## VTiSi4 in C2/m, neutral vanadium vacancy (Vac_{V}), 36-atom cell, μi = μi(pure element)
PET-OMAD-S (machine-learned potential) results
formation enthalpy: 1.9 eV

## Zn6MgO7 in R3m, neutral hydrogen interstitial (H_{i}), 42-atom cell, μi = μi(pure element)
r²SCAN+D3(BJ) results
formation enthalpy: 1.7 eV